We ran ωB97X-D3(BJ) on gaseous MoO2Cl2(SMe2)⁻ (doublet, anion of: dichloro(dimethyl sulfide)dioxomolybdenum) and found that its Hirshfeld spin on each O is 0.07, its Hirshfeld spin on each Cl is 0.05 and its Hirshfeld spin population on the dimethyl sulfide ligand is 0.02.

When gaseous MoO2Cl2(NMe3)⁻ (doublet, anion of: dichlorodioxo(trimethylamine)molybdenum) is calculated with ωB97X-D3(BJ), the Hirshfeld spin on each O is 0.06, the Hirshfeld spin on each Cl is 0.05 and the Hirshfeld spin population on the trimethylamine ligand is 0.03.